DFT results

* alpha-quartz SiO2 [P3221], N on O's site, charge -1, atom: O with 2 Si at 1.59 to 1.66 Å, 2.8 Å from the defect: PBEsol ΔSCF on r2SCAN geometries (remark: such values missed their lab check) O 1s core-electron binding energy shift (ΔCEBE) relative to the pristine lattice -1.47 eV
* CH2CHCHCH2O/Rh(211): RPBE//rev-vdW-DF2 (remark: the same calculation in rev-vdW-DF2 missed its lab check) formation energy relative to CH4(g), H2O(g) and H2(g) 4.58 eV
* monoclinic Al7 Ga1 N8 [Cm], phosphorus on the nitrogen site, ordered alloy structure, 2a position with a local environment of 3 Al and 1 Ga, site–neighbour distances averaging 1.91 Å: r2SCAN with HSE06 band edges + a polaron self-interaction correction (remark: may be too deep; the host's gap may be too narrow) ε(1+/0) − Ev 1.09 eV, donor ionization energy (1+/0) 4.14 eV
* neutral Ti atom interacting with a neutral Hf atom in vacuum, lowest state found, impact parameter b = 0, vs. Ecm: scalar-relativistic LDA (remark: not checked against measurements; lacks spin-orbit coupling, which matters here) minimum interatomic separation R_min in a collision at 1 eV 1.628 angstrom, minimum interatomic separation R_min in a collision at 3 eV 1.570 angstrom, minimum interatomic separation R_min in a collision at 10 eV 1.447 angstrom, minimum interatomic separation R_min in a collision at 30 eV 1.277 angstrom, minimum interatomic separation R_min in a collision at 100 eV 1.043 angstrom
* wz-Ga0.75Sc0.25N with a cation-site B concentration of 2.08%, zero pressure, one Ga35Sc12BN48 SQS: HSE06 on r2SCAN+rVV10 geometries (remark: this method missed its lab check) calculated band gap (counting any defect levels) 3.68 eV
* tetragonal (P42/nmc) Hf0.5Zr0.5O2 with Ba on 3.12% of the cation sites and compensating vacancies on 1.56% of the O sites, clamped to the polar phase's (111) plane at -1% biaxial strain, in its own lowest orientation, one quasi-random Zr16Hf15BaO63 cell: LDA (remark: not checked against measurements; the tetragonal cell is distorted, and is tetragonal only on average) shortest lattice parameter of the pseudocubic cell 5.052 angstrom, intermediate edge length of the pseudocubic cell 5.065 angstrom, max(apc, bpc, cpc) 5.093 angstrom
* single O dopant replacing a host atom 3.7 Å under the Cu(110) surface, oxygen relaxes away from the ideal site: RPBE on rescaled rev-vdW-DF2 geometries (remark: the same calculation in rev-vdW-DF2 missed its lab check on pure metals) formation energy of substitutional O on the Cu site relative to H2O(g) − H2(g) and Cu(s) 2.88 eV
* amorphous MoO3 with 4.1 OH/nm² (model of the native oxide on Mo), reaction O-H* + MoCp2H2 → O-MoH(C5H5)2* + H2 (MoCp2H2 = bis(cyclopentadienyl)dihydridomolybdenum), 1.46 nm² supercell: HSE06-D3(BJ)//r2SCAN+rVV10 (remark: not checked against measurements; one patch of a glass that a learned potential made) E(separated products) − E(separated reactants) -1.50 eV
* La on Zr's site in a stack of orthorhombic Hf0.5Zr0.5O2 between TiN(111) electrodes, 2.5 Å from the electrode's outer plane at interface 1, at a site bonded to 6 O, 6.3×10¹³ per cm²: r²SCAN (remark: one site in one model) number of electrons the electrode gains from the defect, from Bader analysis 0.18, d(La–O), shortest bond of the La atom 2.3 angstrom, atoms-in-molecules (AIM) net charge on the lanthanum atom 1.89 e
* TiN [Fm-3m], free-standing 0.21 nm thick (100) film, 1 atomic layer, 300 K, current along [001]: PBEsol on rescaled r2SCAN geometries (remark: not checked against measurements) conductance per unit width in the ballistic limit (Fermi energy shifted by -0.2 eV) 2.98 G₀/nm, conductance per unit width in the ballistic limit (Fermi energy shifted by -0.1 eV) 3.30 G₀/nm, conductance per unit width in the ballistic limit (Fermi energy shifted by +0.1 eV) 3.74 G₀/nm, conductance per unit width in the ballistic limit (Fermi energy shifted by +0.2 eV) 4.36 G₀/nm
* Mo(110)/a-SiO2/Mo(110) MIM structure with 1.8 added oxygen atoms per nm², Mo atom (bonded to 10 Mo at 2.59 to 3.15 Å; in the electrode's outer plane) in a stack: r2SCAN ΔSCF (remark: atoms' shifts narrowly missed their lab check; one small model of the interface; the stack has a lower, rebuilt form) molybdenum 3d5/2 photoelectron binding energy Eb below the Fermi level, calibrated to one experimental reference line 227.83 eV, Mo 3d chemical shift from the mean binding energy in the electrode interior -0.24 eV
* gas-phase reaction e + GaH2 → GaH + H⁺ + 2e: B2GP-PLYP-D3(BJ)//ωB97X-D3(BJ) (remark: not checked against measurements) 0 K thermochemical threshold energy 15.21 eV